DFT results

[SevenNet-0 (machine-learned potential)] LiAlSe2O8 [C2/m]: shear modulus (Hill average) = 30.19 GPa, Young's modulus (Hill average) = 70.59 GPa, Poisson's ratio (Hill average) = 0.169, longitudinal speed of sound in a polycrystal = 4.620 km/s, transverse speed of sound in a polycrystal = 2.916 km/s, elastic Debye temperature = 412.0 K
[PET-OMAD-S (machine-learned potential)] monoclinic ordered In0.5Al0.5P0.25Sb0.5As0.25 [C2, no. 5]: shear modulus (Hill average) = 26.55 GPa, Young's modulus (Hill average) = 68.70 GPa, Poisson's ratio (Hill average) = 0.294, Vickers hardness (empirical estimate) = 4.009 GPa, longitudinal speed of sound in a polycrystal = 4.366 km/s, transverse speed of sound in a polycrystal = 2.359 km/s
[SevenNet-0 (machine-learned potential)] rhombohedral Zn2Al3 [R-3m, no. 166]: shear modulus (Hill average) = 11.15 GPa, Young's modulus (Hill average) = 31.56 GPa, elastic constant C11 = 86.60 GPa, elastic constant C12 = 60.17 GPa, elastic constant C13 = 48.98 GPa, elastic constant C33 = 72.34 GPa
[PET-OMat-S (machine-learned potential)] tetragonal Zr2Pt2GaSb [I-42d, no. 122]: shear modulus (Hill average) = 61.52 GPa, Young's modulus (Hill average) = 160.3 GPa, elastic constant C11 = 206.5 GPa, elastic constant C12 = 102.3 GPa, elastic constant C13 = 100.5 GPa, elastic constant C33 = 201.4 GPa
[PET-OMat-S (machine-learned potential)] orthorhombic TiVSi2 [Pmc2_1, no. 26]: shear modulus (Hill average) = 91.91 GPa, Young's modulus (Hill average) = 230.6 GPa, Poisson's ratio (Hill average) = 0.255, longitudinal speed of sound in a polycrystal = 7.796 km/s, transverse speed of sound in a polycrystal = 4.473 km/s, elastic Debye temperature = 613.7 K
[PET-OMat-S (machine-learned potential)] rhombohedral ordered Sc0.2In0.6Ga0.2N [R3m, no. 160]: shear modulus (Hill average) = 56.59 GPa, Young's modulus (Hill average) = 148.0 GPa, elastic constant C11 = 219.6 GPa, elastic constant C12 = 88.07 GPa, elastic constant C13 = 72.88 GPa, elastic constant C33 = 249.2 GPa
[PET-MAD-S 1.6 (machine-learned potential)] rhombohedral Ti3Mo3IrCu [R3, no. 146]: shear modulus (Hill average) = 82.35 GPa, Young's modulus (Hill average) = 214.8 GPa, elastic constant C11 = 289.4 GPa, elastic constant C12 = 126.9 GPa, elastic constant C13 = 136.4 GPa, elastic constant C33 = 269.6 GPa
[PET-OMAD-S (machine-learned potential)] monoclinic Sc2In3GaN6 [C2/m, no. 12]: shear modulus (Hill average) = 98.90 GPa, Young's modulus (Hill average) = 251.2 GPa, Poisson's ratio (Hill average) = 0.270, longitudinal speed of sound in a polycrystal = 6.689 km/s, transverse speed of sound in a polycrystal = 3.753 km/s, elastic Debye temperature = 549.5 K
[DFT-PBEsol] AgHg2InTe2Se2 [Fmm2]: shear modulus (Hill average) = 13.82 GPa, Young's modulus (Hill average) = 37.76 GPa, highest zone-centre vibration of the computed cell = 187.1 cm⁻¹, energy of mixing from AgHg2InSe4 and AgHg2InTe4 in the I-42m structure = 11.57 meV/atom, Poisson's ratio (Hill average) = 0.366, longitudinal speed of sound in a polycrystal = 3.065 km/s
[DFT-PBEsol] LuBiO4 [P2/c]: shear modulus (Hill average) = 27.38 GPa, Young's modulus (Hill average) = 77.19 GPa, Poisson's ratio (Hill average) = 0.410, longitudinal speed of sound in a polycrystal = 4.249 km/s, transverse speed of sound in a polycrystal = 1.663 km/s
[SevenNet-l3i5 (machine-learned potential)] tetragonal In2Y6Ga3Si [I4mm, no. 107]: shear modulus (Hill average) = 19.59 GPa, Young's modulus (Hill average) = 53.40 GPa, elastic constant C11 = 86.42 GPa, elastic constant C12 = 40.41 GPa, elastic constant C13 = 64.05 GPa, elastic constant C33 = 90.14 GPa
[PET-OMat-S (machine-learned potential)] orthorhombic Cu2SiSe3 [Cmc2_1, no. 36]: shear modulus (Hill average) = 28.59 GPa, Young's modulus (Hill average) = 74.79 GPa, Poisson's ratio (Hill average) = 0.308, longitudinal speed of sound in a polycrystal = 4.497 km/s, transverse speed of sound in a polycrystal = 2.368 km/s, elastic Debye temperature = 284.4 K
[SevenNet-l3i5 (machine-learned potential)] Hf3CO2 [I4/mmm]: shear modulus (Hill average) = 85.35 GPa, Young's modulus (Hill average) = 231.2 GPa, elastic constant C11 = 393.1 GPa, elastic constant C12 = 243.3 GPa, elastic constant C13 = 190.1 GPa, elastic constant C33 = 358.4 GPa
[MACE-MPA-0 (machine-learned potential)] monoclinic LuGaSe2 [Pm, no. 6] (remark: doubtful): shear modulus (Hill average) = 35.15 GPa, Young's modulus (Hill average) = 88.97 GPa, Poisson's ratio (Hill average) = 0.266, longitudinal speed of sound in a polycrystal = 3.833 km/s, transverse speed of sound in a polycrystal = 2.166 km/s, elastic Debye temperature = 254.8 K
[SevenNet-l3i5 (machine-learned potential)] monoclinic ordered RbIn0.5Al0.5S2 [P2/m, no. 10]: shear modulus (Hill average) = 23.95 GPa, Young's modulus (Hill average) = 61.76 GPa, Poisson's ratio (Hill average) = 0.289, longitudinal speed of sound in a polycrystal = 4.609 km/s, transverse speed of sound in a polycrystal = 2.509 km/s, elastic Debye temperature = 288.6 K
[PET-OMAD-S (machine-learned potential)] orthorhombic Ga2Al2As3Bi [Cmm2, no. 35]: shear modulus (Hill average) = 30.02 GPa, Young's modulus (Hill average) = 76.46 GPa, Poisson's ratio (Hill average) = 0.273, longitudinal speed of sound in a polycrystal = 4.288 km/s, transverse speed of sound in a polycrystal = 2.395 km/s, elastic Debye temperature = 271.9 K